Computed values

Task: estimate the ωB97M-V//r2SCAN+rVV10 result for dichlorobis(cyclopentadienyl)hafnium adsorbed on a full inhibitor layer of acetic acid (bound by AcOH + NH2* → C2H3O2* + NH3; 4.3 per nm²) on amorphous Si3N4 with 4.3 NH2 and 4.3 NH per nm² (1.16 nm² cell) (remark: not checked against measurements; one patch of a glass that a learned potential made; the slab has a lower form).
Answer: molecular adsorption energy (negative if bound) -1.08 eV